PbSO3 (P21/m) | DFT-LDA | E_f: -1.69 eV per atom [experiment: PbSO3 (phase not stated): formation enthalpy -669.9 kJ/mol (298 K)]